{"formula": "amorphous phase of InGaZnO₄ (270 K/ps quench)", "case": "O atom (neighbours Ga at 1.89 Å (which has 5 O), Ga at 1.92 Å (4 O), Zn at 1.93 Å (4 O); 3.53 Å from the defect) at interstitial H (charge -1; as H on metal; nearest metals Ga at 1.7 Å, Zn at 1.8 Å, Zn at 2.6 Å, In at 3.0 Å and Ga at 3.1 Å)", "xc": "LAK ΔSCF on r2SCAN geometries", "remark": "not checked against measurements; a learned potential made the glass; usually not the lowest form at this charge; without the cell's charged background, about 0.2 eV higher per unit of positive charge", "XPS chemical shift ΔE_b of the O 1s level relative to its mean in the defect-free film [eV]": -0.17}